Mn2Ni3Ge in P63/mmc by PET-OMat-S (machine-learned potential) => formation energy per atom -0.17 eV/atom